Computed values

We ran r2SCAN+rVV10 on rescaled rev-vdW-DF2 geometries on Mg in place of one Rh atom 0.5 Å below the Si-terminated MnP-type RhSi(011) surface (axes b < a < c, Mg relaxes off the site) (remark: the same calculation in rev-vdW-DF2 missed its lab check on pure metals) and found that its E_f(Mg_Rh) with respect to solid Mg and Rh is 1.23 eV and its E_segr from a like site at 3.3 Å depth to this site (negative if exothermic) is -0.62 eV.

We ran r2SCAN on HSE06 geometries on substitutional platinum (PtSi) in silicon (charge +1, spin 1/2, about C3v symmetry, nucleus: Si with 3 Si at 2.35 to 2.38 Å and 1 Pt at 2.36 Å, 3.93 Å from the atom with the most spin, mean of 3 alike) (remark: rough, as it's sensitive to the k-mesh; the isotropic part lacks core polarization) and found that its isotropic ²⁹Si hyperfine parameter A_iso is -5.40 MHz and its ²⁹Si anisotropic HFCC A_aniso (A∥ = A_iso + 2A_aniso) is -4.06 MHz.